First-principles data

Al-terminated A15 Mo3Al(111) with a flat, clean surface, single primitive cell in the surface plane, no lateral supercell by r2SCAN (remark: not checked against measurements) -> electron interband reflection coefficient 0.53
Al-terminated D022 Al3Nb(001) with a flat, clean surface, single primitive cell in the surface plane, no lateral supercell by r2SCAN (remark: not checked against measurements) -> electron interband reflection coefficient 0.02
aluminum-terminated CsCl-type NiAl(210) with an atomically flat, uncontaminated surface, single primitive cell in the surface plane, no lateral supercell by r2SCAN (remark: not checked against measurements) -> electron interband reflection coefficient 0.09
Al-terminated R-3c Al5Mo(10-11) with a flat, clean surface, cut with its top layer 0.32 Å above the next (Al) layer, termination variant 1, primitive surface cell by r2SCAN (remark: not checked against measurements) -> electron interband reflection coefficient 0.31
clean, atomically flat fcc Cu(221), single primitive cell in the surface plane, no lateral supercell by r2SCAN (remark: not checked against measurements) -> electron interband reflection coefficient 0.00
clean, atomically flat fcc Ir(100), single primitive cell in the surface plane, no lateral supercell by r2SCAN (remark: not checked against measurements) -> electron interband reflection coefficient 0.14
bcc Mo(211) with an ordered adlayer of one H atom per primitive surface cell, primitive surface cell by r2SCAN (remark: not checked against measurements; the layer's order was imposed; the layer has no moiré or disorder to scatter from) -> electron interband reflection coefficient 0.15
ideal flat Si-terminated MoSi2(101) surface of the C11b phase, free of adsorbates, as-cut d_12 = 0.98 Å, second layer (Si), 1x1 surface unit cell by r2SCAN (remark: not checked against measurements) -> electron interband reflection coefficient 0.01
pristine (110) surface of CsCl-type OsSi, single primitive cell in the surface plane, no lateral supercell by r2SCAN (remark: not checked against measurements) -> electron interband reflection coefficient 0.31
(111) face of face-centered cubic aluminum with a periodic array of oxygen adatoms (one per primitive surface mesh), single primitive cell in the surface plane, no lateral supercell by r2SCAN (remark: not checked against measurements; the layer's order was imposed; the layer has no moiré or disorder to scatter from) -> electron interband reflection coefficient 0.05
silicon-terminated MnP-type PtSi(100) with an atomically flat, uncontaminated surface, as-cut d_12 = 0.96 Å, second layer (Pt), 1x1 surface unit cell by r2SCAN (remark: not checked against measurements) -> electron interband reflection coefficient 0.12
C49 HfSi2(001) with a flat, clean surface, single primitive cell in the surface plane, no lateral supercell by r2SCAN (remark: not checked against measurements) -> electron interband reflection coefficient 0.23
Si-terminated fluorite NiSi2(111) with an ordered adlayer of one H atom per primitive surface cell, cut with its top layer 0.78 Å above the next (Ni) layer, primitive surface cell by r2SCAN (remark: not checked against measurements; the layer's order was imposed; the layer has no moiré or disorder to scatter from) -> electron interband reflection coefficient 0.23
tantalum-terminated CuAl2-type Ta2Si(110) with an atomically flat, uncontaminated surface, as-cut d_12 = 0.75 Å, second layer (Si), 1x1 surface unit cell by r2SCAN (remark: not checked against measurements; a lower electronic state was found but not used) -> electron interband reflection coefficient 0.11
Al-terminated L12 Al3Sc(211) with a flat, clean surface, single primitive cell in the surface plane, no lateral supercell by r2SCAN (remark: not checked against measurements) -> electron interband reflection coefficient 0.34
Al-terminated Os2Al3-type Ru2Al3(001) with a flat, clean surface, cut with its top layer 1.26 Å above the next (Ru) layer, primitive surface cell by r2SCAN (remark: not checked against measurements) -> electron interband reflection coefficient 0.00
Al/Ni-terminated Cmmm Ni5Al3(110) with a flat, clean surface, primitive surface cell, with the a axis shorter than b by r2SCAN (remark: not checked against measurements) -> electron interband reflection coefficient 0.23
flat, uncontaminated (110) face of B20 PtAl with Al as the outermost layer, cut with its top layer 0.65 Å above the next (Al/Pt) layer, primitive surface cell by r2SCAN (remark: not checked against measurements; leaves out conduction by topological surface states) -> electron interband reflection coefficient 0.37
Ni-terminated δ-Ni2Si(001) with a flat, clean surface, cut with its top layer 0.38 Å above the next (Si) layer, primitive surface cell by r2SCAN (remark: not checked against measurements) -> electron interband reflection coefficient 0.23
fcc Rh(210) with a flat, clean surface, primitive surface cell by r2SCAN (remark: not checked against measurements) -> electron interband reflection coefficient 0.43
fluorite CoSi2(211) with a flat, clean surface, single primitive cell in the surface plane, no lateral supercell by r2SCAN (remark: not checked against measurements) -> electron interband reflection coefficient 0.52
bcc W(100) with an ordered adlayer of one O atom per primitive surface cell, primitive surface cell by r2SCAN (remark: not checked against measurements; the bare face reconstructs in a wider cell; the layer's order was imposed; the layer has no moiré or disorder to scatter from) -> electron interband reflection coefficient 0.20
palladium-terminated Fe2P-type Pd2Si(11-20) with an atomically flat, uncontaminated surface, as-cut d_12 = 0.44 Å, second layer (Pd), 1x1 surface unit cell by r2SCAN (remark: not checked against measurements) -> electron interband reflection coefficient 0.17